Al1 As6 Ga2 In3 [No. 115], +1.2% [100] uniaxial strain by PBEsol => volume per atom 25.5 Å³ per atom